{"formula": "monoclinic ZrO2", "case": "Ge_Zr-Ge_Zr, charge +1, spin 1/2, about Ci symmetry, nucleus: Zr with 7 O at 2.04 to 2.29 Å, 4.81 Å from the atom with the most spin, mean of 2 alike", "xc": "r2SCAN on HSE06 geometries", "remark": "the isotropic part is numerically unsure by about 3 MHz; the isotropic part lacks core polarization; in a test radical the isotropic part was over 25% off the all-electron value", "⁹¹Zr isotropic hyperfine coupling constant [MHz]": 0.56}
{"formula": "ordered Hf0.5Zr0.5O2", "sg": "No. 7", "case": "W_Hf center, polar orthorhombic phase, Hf and Zr in alternate (001) planes, charge +1, spin 1/2, about C1 symmetry, nucleus: Zr with 7 O at 2.03 to 2.28 Å, 3.49 Å from the atom with the most spin", "xc": "r2SCAN on HSE06 geometries", "remark": "hardly checked against measurements for such a metal; the isotropic part is numerically unsure by about 3 MHz; the isotropic part lacks core polarization; in a test radical the isotropic part was over 25% off the all-electron value", "⁹¹Zr isotropic hyperfine coupling constant [MHz]": -8.06}